With DFT-PBEsol, we obtain for LuHOSe(0 1 0) (P2₁/m, monoclinic) (5.8 Å thick layer) an EA of 2.60 eV.

Calculations on a 2D sheet of NaTaBr₆ (C2/m, monoclinic) (layer number N = 1) with vdW-DF-cx yield an EA of 4.93 eV.

Calculations on SrYAgSe₃(1 0 0) (P2₁/m, monoclinic) (8.0 Å thick layer) with HSEsol yield an EA of 3.91 eV.

With DFT (r2SCAN), we obtain for a 2D sheet of C₃NH₅Br (P-1, triclinic) (layer number N = 1) an EA of 2.97 eV.

Calculations on a 2D sheet of kaolinite (H₄Al₂Si₂O₉) (2-layer) with PBEsol+D3(BJ) (remark: doubtful) yield an EA of 6.28 eV.

Calculations on a sheet of Bi4Sb2S2Te7 with hybrid DFT (HSE06) (remark: doubtful) yield an EA of 4.53 eV.

Calculations on a 2D sheet of AcFBrI with hybrid DFT (HSE06) (remark: doubtful) yield an EA of 2.66 eV.

With AM05, we obtain for the (110) surface of cubic Rb3Bi (Fm-3m) (12.6 Å film) an EA of 1.36 eV.